Computed values

otherwise H-covered Si(001)-2×1, reaction SiH2CH3* → SiH* + CH4(g) (elimination from an adsorbed fragment; the group's CH3 leaves with one of its own H atoms) at the two atoms of one dimer (Si-SiH2CH3 and Si-H), 2.36 nm² cell
functional: transition-state theory on rev-vdW-DF2//r2SCAN+rVV10
remark: not checked against measurements
log10 of the rate constant of crossing the barrier in s⁻¹ (400 °C): -5.7
log10 of the rate constant of crossing the barrier in s⁻¹ (600 °C): -1.3
log10 of the rate constant of crossing the barrier in s⁻¹ (800 °C): 1.5
log10 of the rate constant of crossing the barrier in s⁻¹ (1000 °C): 3.4